Simulation summary

* vacuum-separated HfO2 (011) slab containing 3 cation layers and constructed from the monoclinic structure (space group P21/c), bare: HSE06 on r²SCAN+rVV10 geometries (remark: not checked against measurements) specific surface energy (mean of both faces) 1.7 J/m2, energy with respect to the bulk monoclinic (P21/c) phase 1319.3 meV per cation, magnitude of the vacuum-level step across the film 0.70 eV
* a free-standing (100) film of 6 cation layers cut from rutile (P42/mnm) SnO2, 2×1 cell, with 2 HCl taken up on each face per 30 Å² cell: LDA on r²SCAN+rVV10 geometries (remark: not checked against measurements) specific surface energy (mean of both faces, relative to the crystal and free HCl at 0 K) -0.7 J/m2, energy with respect to bulk rutile (P42/mnm) and gas-phase HCl at 0 K -210.0 meV per cation, E_ads per HCl on the clean slab (negative if exothermic) -2.088 eV